Computed values

PET-OMat-S (machine-learned potential) run on LaMnSbO6 [P312], +1% biaxial strain in the (0001) plane finished: energy difference ΔE with respect to the unstrained lattice = 2.196 meV/atom, mean in-plane stress (negative in compression) = 2.559 GPa